Calculations on cubic perovskite RbZnF3 [Pm-3m] (+1.5% biaxial strain in the (111) plane) with PBE yield a ΔE vs. the undeformed cell of 2.529 meV/atom and an average in-plane stress (tensile positive) of 1.819 GPa. With LDA, we obtain for B2NP [R3m] (-1.6% biaxial strain in the (0001) plane) a ΔE vs. the undeformed cell of 7.745 meV/atom and an average in-plane stress (tensile positive) of -9.015 GPa. With PET-OMat-S+D3(BJ) (machine-learned potential), we obtain for TiHfSr2O6 [Amm2] (+3% biaxial strain in the (001) plane, other dimensions held) a ΔE vs. the undeformed cell of 25.66 meV/atom and an average in-plane stress (tensile positive) of 9.650 GPa. With PBEsol, we obtain for GeSc2Se2Te2 [I-4m2] (+1.5% biaxial strain in the (001) plane) a ΔE vs. the undeformed cell of 5.375 meV/atom and an average in-plane stress (tensile positive) of 2.222 GPa. With SevenNet-l3i5 (machine-learned potential), we obtain for SnSi5C6 [P3m1] (+3% uniaxial strain along [11-20], other dimensions held) a ΔE vs. the undeformed cell of 11.78 meV/atom and a tension-positive uniaxial stress of 10.85 GPa. With PBE+D3(BJ), we obtain for AlPS4 [P-42c] (+2% biaxial strain in the (001) plane) a ΔE vs. the undeformed cell of 3.271 meV/atom and an average in-plane stress (tensile positive) of 1.132 GPa. Calculations on cubic perovskite TaKO3 (+3% uniaxial strain along [110]) with LDA yield a ΔE vs. the undeformed cell of 9.602 meV/atom and a tension-positive uniaxial stress of 8.631 GPa. With SevenNet-l3i5 (machine-learned potential), we obtain for CoMnY2O6 [P-6m2] (-1% biaxial strain in the (11-20) plane) (remark: not the ground state) a ΔE vs. the undeformed cell of 1.955 meV/atom and an average in-plane stress (tensile positive) of -2.698 GPa. With MEAM (force field), we obtain for rock-salt TiN [Fm-3m] (+0.5% uniaxial strain along [110]) a ΔE vs. the undeformed cell of 0.361 meV/atom and a tension-positive uniaxial stress of 2.417 GPa. Calculations on Rb3Cl2Br [P-6m2] (+2.4% uniaxial strain along [0001]) with PBE yield a ΔE vs. the undeformed cell of 1.674 meV/atom and a tension-positive uniaxial stress of 0.610 GPa. With PET-OMat-S (machine-learned potential), we obtain for NbZrF6 [Fm-3m] (+1.5% biaxial strain in the (001) plane) a ΔE vs. the undeformed cell of 4.981 meV/atom and an average in-plane stress (tensile positive) of 2.708 GPa. With PBE, we obtain for SiGeO4 [P21] (-3% biaxial strain in the (001) plane) a ΔE vs. the undeformed cell of 4.188 meV/atom and an average in-plane stress (tensile positive) of -1.340 GPa. With rigid-ion Morse (force field), we obtain for SnZrGe4Si2O16 [Cm] (-2.4% uniaxial strain along [001], other dimensions held) a ΔE vs. the undeformed cell of 8.774 meV/atom and a tension-positive uniaxial stress of -12.28 GPa. With rigid-ion Morse (force field), we obtain for GeTi3O8 [P312] (-3% uniaxial strain along [0001]) (remark: doubtful) a ΔE vs. the undeformed cell of 7.019 meV/atom and a tension-positive uniaxial stress of -3.231 GPa. Calculations on AlNa3P2 [C2/c] (-4.5% biaxial strain in the (001) plane) with PET-OMat-S+D3(BJ) (machine-learned potential) yield a ΔE vs. the undeformed cell of 15.39 meV/atom and an average in-plane stress (tensile positive) of -2.781 GPa. With LDA, we obtain for rhombohedral TiBaO3 (-0.8% biaxial strain in the (0001) plane) a ΔE vs. the undeformed cell of 1.978 meV/atom and an average in-plane stress (tensile positive) of -3.348 GPa. Calculations on Ba2OI2 [Ibam] (-2.25% biaxial strain in the (001) plane, other dimensions held) with PBE yield a ΔE vs. the undeformed cell of 6.998 meV/atom and an average in-plane stress (tensile positive) of -1.334 GPa. Calculations on HfAsI [P3m1] (-2% biaxial strain in the (0001) plane) with PBE+D3(BJ) yield a ΔE vs. the undeformed cell of 7.846 meV/atom and an average in-plane stress (tensile positive) of -2.358 GPa. With PET-MAD-S 1.6 (machine-learned potential), we obtain for InSc2N3 [I4/mmm] (-0.5% biaxial strain in the (001) plane) a ΔE vs. the undeformed cell of 0.683 meV/atom and an average in-plane stress (tensile positive) of -1.885 GPa. Calculations on Ga3InTe2Se2 [P3m1] (-1.6% biaxial strain in the (0001) plane) with PBE+D3(BJ) yield a ΔE vs. the undeformed cell of 4.312 meV/atom and an average in-plane stress (tensile positive) of -1.498 GPa. With PET-OMat-S (machine-learned potential), we obtain for Ir3Mn [Cmcm] (+2% biaxial strain in the (001) plane, other dimensions held) a ΔE vs. the undeformed cell of 12.91 meV/atom and an average in-plane stress (tensile positive) of 7.816 GPa. With MACE-MPA-0+D3(BJ) (machine-learned potential), we obtain for Mo2W2S3Se5 [P3m1] (-1% biaxial strain in the (0001) plane) a ΔE vs. the undeformed cell of 3.197 meV/atom and an average in-plane stress (tensile positive) of -2.675 GPa. With PBE, we obtain for Ga2In2SeTe3 [Fmm2] (-1.5% biaxial strain in the (100) plane) a ΔE vs. the undeformed cell of 1.971 meV/atom and an average in-plane stress (tensile positive) of -0.683 GPa. With PET-OMat-S (machine-learned potential), we obtain for V2HfC2Si [P3m1] (-1.2% biaxial strain in the (0001) plane) a ΔE vs. the undeformed cell of 3.206 meV/atom and an average in-plane stress (tensile positive) of -3.498 GPa. With MACE-MPA-0 (machine-learned potential), we obtain for C15 V2Zr (+2.4% biaxial strain in the (001) plane, other dimensions held) a ΔE vs. the undeformed cell of 13.36 meV/atom and an average in-plane stress (tensile positive) of 5.023 GPa. Calculations on a free-standing 2D crystal of MoWO6 (+0.8% biaxial strain in its plane) with PET-MAD-S 1.6 (machine-learned potential) yield a ΔE vs. the undeformed cell of 1.331 meV/atom and an average in-plane stress σ_2D (+ tensile, − compressive) of 1.470 N/m. With PBEsol, we obtain for LiCuB2C2 [Imm2] (+1.6% uniaxial strain along [001]) a ΔE vs. the undeformed cell of 3.116 meV/atom and a tension-positive uniaxial stress of 7.955 GPa. With SevenNet-l3i5 (machine-learned potential), we obtain for CdSeO4 [Cmcm] (+2.25% uniaxial strain along [100], other dimensions held) a ΔE vs. the undeformed cell of 2.676 meV/atom and a tension-positive uniaxial stress of 2.410 GPa. Calculations on CoFe3 [Cmmm] (+1.6% uniaxial strain along [100], other dimensions held) with MACE-MPA-0 (machine-learned potential) yield a ΔE vs. the undeformed cell of 2.768 meV/atom and a tension-positive uniaxial stress of 4.645 GPa. With PBE, we obtain for AlGa3O6 [Cm] (-1.5% uniaxial strain along [001]) a ΔE vs. the undeformed cell of 1.787 meV/atom and a tension-positive uniaxial stress of -3.478 GPa. With PBE+D3(BJ), we obtain for Ga3InTe4 [P3m1] (+1.6% biaxial strain in the (0001) plane) a ΔE vs. the undeformed cell of 3.350 meV/atom and an average in-plane stress (tensile positive) of 1.033 GPa. With PBE, we obtain for WTiO4 [Cmmm] (+2.4% biaxial strain in the (001) plane, other dimensions held) (remark: doubtful) a ΔE vs. the undeformed cell of 20.08 meV/atom.